An O atom (bonded to 1 In and 2 Zn; to 2 In and 2 Zn without the defect; 1.74 Å from the defect) at an O vacancy holding two H (charge +2; as one H on metal and a hydroxyl; the missing O was bonded to 2 In and 1 Ga; nearest metals Ga at 1.8 Å, In at 2.3 Å, In at 2.4 Å, Zn at 3.4 Å and Zn at 3.7 Å) in amorphous InGaZnO_x (In/Ga/Zn molar ratio 5/1/6) was studied in LAK on r2SCAN geometries (remark: such values missed their lab check; a learned potential made the glass), where its ¹⁷O QCC (C_Q) equals 3.29 MHz. Within HSE06-D3//r2SCAN+rVV10, GaEt3 adsorbed on bare β-Si3N4(0001) (coverage 0.67 per nm², intact) (remark: not checked against measurements; partly dissociated, with a bond stretched by over 18%; the surface is metastable, as it has a lower form; at best metastable, as a reacted form is lower in r2SCAN+rVV10) is found to have a binding energy to the surface (negative if bound) of -3.88 eV. A Zn atom (bonded to 3 O at 1.86 to 1.94 Å) in amorphous In-Zn-O with In:Zn = 1:5 (defect-free, quenched sample 6) was studied in LAK on r2SCAN geometries (remark: such values missed their lab check; a learned potential made the glass), where its ⁶⁷Zn quadrupolar coupling constant C_Q equals 51.4 MHz. The band of the skeletal bend at CH bonded to two C and Hf (mixed with the skeletal bend at Hf bonded to five C, N and two O; bend of CH bonded to two C and Hf; 2 modes per cell) at the reacting site before the step O-H* + (O)2Hf(C5H5)(NMe2)* → (O)3Hf(C5H5)* + HNMe2 (earlier: HfCp(NMe2)3 binds at O-H and loses NMe2 as HNMe2, then the grafted group loses NMe2 as HNMe2 to another O-H) on amorphous SiO2 surface carrying 4.1 × 10¹⁴ OH/cm² (1.5 nm² cell) was studied in r2SCAN+rVV10 (remark: not checked against measurements; one small patch, and a learned potential made the glass), where its IR intensity per cell from the dynamic dipole normal to the surface equals 0.3 km/mol. Within rev-vdW-DF2, the reaction CoH(PF3)4* → Co(PF3)4* + H* on Si-terminated CoSi2(111) precovered with 8.1 H per nm² (1.49 nm² cell) (remark: this method missed its lab check on clean surfaces' barriers; the layer has a lower arrangement that the search missed) is found to have an energy barrier for the surface reaction from the adsorbed initial state of 0.32 eV, a TS energy vs. gas-phase reactant of -0.42 eV and a ΔΔE_TS (covered − clean, each vs. gas phase) of -0.75 eV. Al on Zn's site in zinc-blende ZnSe [F-43m] (charge +1, atom: Zn with 4 Se at 2.44 to 2.51 Å, 4.0 Å from the defect) was studied in r2SCAN ΔSCF (remark: such values missed their lab check, which had only other elements), where its Zn 2p core-level shift (CLS) referenced to the ideal bulk crystal equals 0.40 eV, its initial-state contribution to the Zn 2p core-level shift relative to the perfect crystal equals 0.39 eV and its screening contribution to the Zn 2p binding-energy shift with respect to the pristine crystal equals 0.01 eV. A Ge atom (bonded to 4 Si at 2.40 to 2.60 Å; 2.2 Å from the defect's centre; 0.9 Å into the Si0.5Ge0.5 from the interface) at a Si vacancy (charge -2; 2.1 Å into the Si0.5Ge0.5 from the interface) in a stack of epi-Si0.5Ge0.5 on (001) Si with no strain relaxation was studied in PBEsol ΔSCF on HSE06 geometries (remark: atoms' shifts narrowly missed their lab check; one small model of the interface), where its defect-induced shift in the Ge 2p binding energy of the same atom equals -0.73 eV, its initial-state Ge 2p binding energy shift relative to the same atom in the defect-free structure equals -0.64 eV and its final-state term of ΔEB(Ge 2p) relative to the same atom in the defect-free model equals -0.09 eV. Within PBEsol ΔSCF on r2SCAN+rVV10 geometries, a surface N atom (bonded to 3 Al, and to Si of the adsorbate; 0.2 Å above the adsorbate-free surface's top heavy atom) beside reacted SiMe3(NHSiMe3) (split into C5H16NSi2 (on Al and N) and CH3 (on Al)) on pristine AlN (10-10) facet (coverage 0.59 per nm²) (remark: its lab check passed, but had no case like this; other products may be lower) is found to have a BE(N 1s) relative to E_vac of the surface prior to adsorption (single-line experimental calibration) of 402.17 eV and a XPS chemical shift of N 1s from the substrate component of 0.81 eV. A Fe_i center in dysprosium oxide [Ia-3] was studied in r2SCAN (remark: a lower state may be missing; 4f moments left out), where its Fe site-projected magnetic moment inside the PAW augmentation sphere, defect charge +5 equals 2.54 Bohr magnetons, its Fe site-projected magnetic moment inside the PAW augmentation sphere, defect charge +3 equals 3.85 Bohr magnetons, its Fe site-projected magnetic moment inside the PAW augmentation sphere, defect charge +2 equals 3.50 Bohr magnetons, its Fe site-projected magnetic moment inside the PAW augmentation sphere, defect charge +1 equals 2.83 Bohr magnetons, its Fe site-projected magnetic moment inside the PAW augmentation sphere, defect charge 0 equals 2.24 Bohr magnetons and its Fe site-projected magnetic moment inside the PAW augmentation sphere, defect charge -1 equals 1.62 Bohr magnetons. Within DD-PBE0, an O vacancy holding one H in amorphous Ga-Sn-Zn oxide (Ga:Sn:Zn = 1:2:4) (mean over sites, Fermi level at the conduction band minimum, against ½O2 and ½H2) (remark: a learned potential made the glass; not checked against measurements; some of its traps are shallow in r2SCAN, and may ionise in a larger cell; at some sites another trap is over 1 eV lower) is found to have a formation energy at charge -1 of 3.48 eV. Within r2SCAN on r2SCAN+rVV10 geometries, a surface N atom (bonded to 5 Ti, and to Al of the adsorbate; level with the adsorbate-free surface's top heavy atom) beside the adsorbed product of the step AlMe3 → AlMe2* + Me* on pristine TiN (100) facet (coverage 0.86 per nm²) (remark: the program warned about the relaxation's electronic state; the product may have lower forms) is found to have a net Bader charge of the nitrogen atom in the ground state of -2.02 e and an atoms-in-molecules (AIM) charge on N with the core vacancy present and its charge counted of -1.63 e. Within PBEsol on HSE06 geometries, a Cd_Al center in corundum (alumina) (charge 0, spin 1/2, about C1 symmetry, nucleus: O with 3 Al at 1.83 to 1.97 Å and 1 Cd at 2.03 Å, 4.11 Å from the atom with the most spin) is found to have a Fermi contact hyperfine coupling a_iso of ¹⁷O of -17.0 MHz, a ¹⁷O dipolar hyperfine coupling T (A∥ = a_iso + 2T) of -30.1 MHz, a ¹⁷O CQ of -3.66 MHz and an atomic spin population (Voronoi partitioning) of 0.181 electrons. Within r2SCAN ΔSCF on r2SCAN+rVV10 geometries, an F atom (in CF; bonded to C) of reacted CF2 (split into CF (on Hf and O) and F (on Hf)) on pristine (-111) facet of m-HfO2 (coverage 0.76 per nm²) (remark: its lab check passed, but had no case like this; other products may be lower) is found to have a BE(F 1s) relative to E_vac of the surface prior to adsorption (single-line experimental calibration) of 692.20 eV. A Co_Y center in cubic yttrium oxide (on the Y site with 6 O neighbours at a mean 2.28 Å, net spin 3 μB at charge +1 and 4 μB at charge 0, in a metastable form at charge +1) was studied in HISS (remark: the same atoms are lower as another defect; the host also self-traps holes; such values missed their lab check), where its E_abs for hole photoemission to the valence band from q = +1 (vertical) equals 2.14 eV. Within r2SCAN+rVV10 on rescaled r2SCAN geometries, phosphorus trapped by the oxygen vacancy in iridium oxide [P42/mnm] (P next to 3 Ir and 1 O, including the vacancy's formation, P taken from P2 gas, removed O referred to the pure element) (remark: not checked against measurements) is found to have an E_sol (no ZPE) of 1.72 eV and a solution energy including r2SCAN zero-point energy of 1.79 eV. an excess Ir atom in non-crystalline TiSi2O6 (charge +3, Fermi level at mid-gap, mean over cells' lowest sites) was studied in HSE06 on r2SCAN geometries (remark: not checked against measurements; a learned potential made the glass; the glass settled further in some cells), where its solution energy relative to a free Ir atom equals -2.31 eV.